Simulation summary

1. half-Heusler ScPdBi [F-43m]: B3LYP calculated smallest direct gap 0.993 eV
2. BaTaNO₂ [No. 99]: PBEsol (remark: doubtful: two programs disagree under PBEsol) calculated smallest direct gap 1.012 eV